Calculations on Li2H4O2BrI [Pmm2, orthorhombic] with DFT (PBEsol) yield a volume per atom of 14 Å³ per atom. Calculations on Ta3Li2 [I4/mmm, tetragonal] with DFT-LDA yield a volume per atom of 17 Å³ per atom. Calculations on Hf2TaV3C4 [C2, monoclinic] with DFT (PBEsol) (remark: doubtful: it relaxed to a cell whose proportions differ from the given one's by over 8%) yield a volume per atom of 12 Å³ per atom. With DFT (PBEsol), we obtain for Na2BF5 [I4_1/amd, tetragonal] a volume per atom of 14 Å³ per atom. With DFT (PBEsol), we obtain for Cu3NbS3Se [R3m] a volume per atom of 20 Å³ per atom. Calculations on KC2S2 [I4/mmm] with DFT-LDA yield a volume per atom of 21 Å³ per atom. Calculations on ordered In0.6Al0.4P0.8Sb0.2 [R3m, rhombohedral] with r2SCAN meta-GGA yield a volume per atom of 25 Å³ per atom. With DFT-LDA, we obtain for ordered K0.2Na0.8Cl [R-3m, rhombohedral] a volume per atom of 22 Å³ per atom.